DFT results

Sc-Zr-Au compound ScZr2Au6 (No. 12) / GGA-PBEsol / density of electronic states g(E) within roughly 0.2 eV on either side of the Fermi level 0.411 states/eV per atom
YPd4P2 (yttrium palladium phosphide) (No. 136), neutral Pd-on-P antisite defect (Pd_P), vs. pure elements, 28 atoms/cell / r²SCAN / E_form 1.69 eV
B2 MnPd (Pm-3m), V substituting for Mn, 1 in 16 / r²SCAN (remark: not the ground state; doubtful: the run may have ended in a false, metastable or unconverged electronic or spin state) / cell parameter a 3.113 Å / average of the 8 shortest interatomic distances from the doping site 2.696 Å / change in average atomic volume 0.127 %
La2NiCuGe2 (lanthanum nickel copper germanide) (No. 187), (11-20) slab, 8.3 Å slab / MS1 (remark: doubtful: it includes the strain energy of another functional's geometry) / surface energy σ 1.29 J/m2
Ta-V-W compound TaVW4 (No. 123) / r²SCAN / cell parameter a 3.155 Å / unit-cell parameter c 9.476 Å
Ru5Pt2 (Immm), (010) surface, 5.7 Å film / vdW-DF / workfunction 4.77 eV
Ca2CoPt3Si4 (calcium cobalt platinum silicide) (No. 115), neutral Si vacancy (V_Si) (site 1 of 3), cell size N_atoms = 30 / r²SCAN / density of electronic states g(E) within roughly 0.4 eV on either side of the Fermi level 0.465 states/eV per atom / spin polarization ratio near the Fermi energy 2.40 % / largest atomic spin magnetic moment 1.043 μB
half-Heusler TaIrGe, Co atom occupying an Ir lattice site (Co_Ir), on 1 of 8 sublattice sites / HSE (remark: doubtful: it includes the strain energy of another functional's geometry) / energy of substitution 1.49 eV
Mg2RuFeO6 (magnesium ruthenium iron oxide) (No. 146) / GGA-PBEsol (remark: doubtful) / largest atomic spin magnetic moment 3.290 μB
WMoSTe3 (Pm), neutral Mo vacancy (8-fold site), 24-atom cell, from the pure elements / r2SCAN+SOC (remark: doubtful: it includes the strain energy of another functional's geometry) / E_form 2.38 eV
Cs2TeCl4Br2(100) slab (No. 139), 11.3 Å slab / N12-SX (remark: doubtful: it includes the strain energy of another functional's geometry) / surface energy σ 0.07 J/m2
Rb2TaF2Br4 (C2/m), (110) surface, 11.9 Å film / r²SCAN / workfunction 3.66 eV